Computed values

cobalt disilicide, close-packed A-step edge (square microfacet) on the (111) face, fluorite structure, unreconstructed, terrace ending in a whole Si-Co-Si layer, one layer high, from the vicinal (223) surface with terraces 15.2 Å wide, second lowest-energy edge termination in PBEsol at midway chemical potentials, whose least coordinated atom is Si with 5 neighbours, stoichiometric
functional: LDA on rescaled PBEsol geometries
remark: the same calculation in r2SCAN+rVV10 missed its lab check
energy to form one repeat length of step edge: 1272 meV
step energy per unit length: 340.3 meV/Å

nickel disilicide, close-packed B-type step (triangular microfacet) on the (111) surface, fluorite structure, unreconstructed, terrace ending in a whole Si-Ni-Si layer, one layer high, from the vicinal (553) surface with terraces 14.3 Å wide, lowest-energy edge termination in PBEsol at midway chemical potentials, whose least coordinated atom is Ni with 6 neighbours, stoichiometric
functional: LDA on rescaled PBEsol geometries
remark: the same calculation in r2SCAN+rVV10 missed its lab check; not converged with the slab's thickness or the k-mesh
energy to form one repeat length of step edge: 396 meV
step energy per unit length: 104.3 meV/Å

cubic nickel monoaluminide (#221), step running parallel to [011] on Al-terminated (100) terraces, unreconstructed, one layer high, from the vicinal (5 -1 1) surface with terraces 10.1 Å wide, third lowest-energy edge termination in PBEsol at midway chemical potentials, whose least coordinated atom is Al with 4 neighbours, with 1 more Al atom per period than the crystal and its terraces would have
functional: RPBE on rescaled PBEsol geometries
remark: the same calculation in r2SCAN+rVV10 missed its lab check
step energy per repeat unit at the midpoint of the pure-element chemical potential limits: 1169 meV
step formation energy β per unit length (chemical potentials halfway between the elemental limits): 283.5 meV/Å
step energy per repeat unit under Ni-rich conditions (Δμ_Ni = 0 relative to elemental Ni): 1813 meV
step energy per repeat unit under Al-rich conditions (Δμ_Al = 0 relative to elemental Al): 525 meV

cubic molybdenum (#229), surface step with line direction [010] on the (100) plane, unreconstructed, one layer high, from the vicinal (701) surface with terraces 10.9 Å wide
functional: PBEsol
remark: the same calculation in r2SCAN+rVV10 missed its lab check; not converged with the slab's thickness or the k-mesh
energy to form one repeat length of step edge: 43 meV
step energy per unit length: 13.7 meV/Å